Computed values

1. Ti5WCo4 (P4/mmm, no. 123), under 4 GPa: DFT-PBEsol V/N 13.0 Å^3/atom